| crystal | case | functional | remark | spin-up minus spin-down s-electron count in the atomic PAW sphere [electrons] | p-projected spin density integrated over the atomic PAW sphere [electrons] | l = 2 spin population in the atom's PAW augmentation sphere [electrons] |
|---|---|---|---|---|---|---|
| low-density non-crystalline InGaZnO4 (mass density 5.53 g/cm³) | Zn atom (neighbours O at 1.89, 1.95, 2.07 and 2.30 Å; H at 1.79 Å; nearest metal Ga at 2.79 Å; 1.79 Å from the defect) at interstitial H (charge 0; as H on metal; nearest metals Zn at 1.8 Å, In at 2.4 Å, Zn at 2.5 Å, In at 2.9 Å and Ga at 3.2 Å) | LAK on r2SCAN geometries | a learned potential made the glass; this form is never the stable one in HSE06 | -0.017 | 0.006 | 0.066 |